Calculated properties

formula	space group	functional	result
GaCuLa	#194	r2SCAN	average Bader charge of La 1.47 e; average Bader charge of Cu -0.68 e; average Bader charge of Ga -0.79 e
Ti2CeSrO6	#121	r2SCAN+U	average Bader charge of Sr 1.61 e; average Bader charge of Ce 2.14 e; average Bader charge of Ti 2.22 e; average Bader charge of O -1.36 e